[r2SCAN] Al3V12Sb (space group Pmmm): saturation magnetization = 0.024 T, P(E_F) = 0.0 %
[r2SCAN] YbRuRhGe2 (space group I-4m2): saturation magnetization = 0.026 T, P(E_F) = -53 %
[r2SCAN] ZnCdLiF6 (space group P42nm): saturation magnetization = 0.11 T, P(E_F) = -100 %
[r2SCAN] Zn6TiSc2 (space group P6/mmm): saturation magnetization = 0.095 T, P(E_F) = 7 %
[r2SCAN] In2ZnTi3 (space group P4/mmm): saturation magnetization = 0.16 T, P(E_F) = 19 %
[r2SCAN] La2Y3Ni2 (space group C2/m): saturation magnetization = 0.062 T, P(E_F) = 33 %
[r2SCAN+U] V3O5F (space group P-1): saturation magnetization = 0.50 T
[r2SCAN] Mn4V3Ti (space group Pmmm): saturation magnetization = 0.16 T, P(E_F) = -24 %
[r2SCAN] Nb6LaK2Cl18 (space group R-3): saturation magnetization = 0.017 T
[r2SCAN+U+rVV10] V2OF7 (space group Cm): saturation magnetization = 0.083 T
[r2SCAN+U] NpNaK2F6 (space group P21/c): saturation magnetization = 0.27 T
[r2SCAN] InCuNi4 (space group F-43m): saturation magnetization = 0.19 T, P(E_F) = -34 %